DFT results

formula  symmetry  functional  remark  net moment [μB/atom]
magnesium cobalt nickel silicide (MgCoNiSi2)  P4/nmm  DFT (PBEsol)  -  0.00
silver magnesium tantalum oxide (Ag3Mg2TaO6)  P6_322  DFT (r2SCAN)  -  0.00
Ba3AsO  Cmcm  r²SCAN+rVV10  -  0.18
cesium zirconium gallium telluride (CsZr2Ga2Te2)  I4/mmm  r²SCAN+rVV10  -  0.00
Th-Ir-In compound Th2Ir2In  P4/mbm  DFT (r2SCAN)  -  0.00
copper iodide (CuI)  Pbam  r²SCAN+rVV10  -  0.00
ReIr  Pmma  DFT (PBE)  -  0.00
alpha-VIr  Cmmm  r²SCAN+rVV10  -  0.00
LaPa3As4  Pm-3m  DFT (r2SCAN)  -  0.09
Sm-Pd-Cu compound SmPdCu4  R3m  DFT (r2SCAN)  4f moments left out  0.00
Y2Hf2HO  P-4m2  DFT (PBE)  -  0.00
iridium telluride (IrTe)  P6_3/mmc  DFT (PBE)  -  0.00
thallium lead bismuth telluride (Tl2Pb5Bi2Te10)  R-3m  DFT (r2SCAN)  -  0.00
lead platinum fluoride (PbPtF6)  R-3  optB86b-vdW  -  0.00
barium silver scandium telluride (BaAgScTe3)  Cmcm  r²SCAN+rVV10  -  0.00
lead tin fluoride (PbSnF8)  Cmmm  r²SCAN+rVV10  -  0.00
Rb3LaF6  P21/c  DFT (r2SCAN)  -  0.00
molybdenum hydride (MoH2)  Fm-3m  r²SCAN+rVV10  -  0.00
C14 HfAl2  P6_3/mmc  DFT (r2SCAN)  -  0.00
magnesium zinc oxide (Mg2ZnO3)  Immm  DFT (r2SCAN)  -  0.00
copper zirconium telluride (CuZrTe2)  P-3m1  r²SCAN+rVV10  -  0.00
Hf-Ti-Re compound Hf2TiRe  Fm-3m  r²SCAN+rVV10  -  0.56
yttrium iron bromide (Y2Fe2Br)  P-6m2  DFT (PBE)  -  0.39
RbPd2S2  I4/mmm  DFT (r2SCAN)  -  0.00